First-principles data

r²SCAN predicts that tetragonal Pd₅SnBi (P4/mmm) has a CIELAB lightness L* of 82, a CIE a* of 0.00, a CIELAB b* of 6 and a metric chroma C*_ab of 6. r²SCAN predicts that tetragonal RhPtZnAl (P4mm) has a CIELAB lightness L* of 77, a CIE a* of 2, a CIELAB b* of 3 and a metric chroma C*_ab of 4. r²SCAN predicts that tetragonal Cu₂AuGeS₄ (I-42m) has a CIELAB lightness L* of 57, a CIE a* of -4, a CIELAB b* of 5 and a metric chroma C*_ab of 7. r²SCAN gives rhombohedral SrIrAl₂ (R3m) a CIELAB lightness L* of 80, a CIE a* of 2, a CIELAB b* of 11 and a metric chroma C*_ab of 11.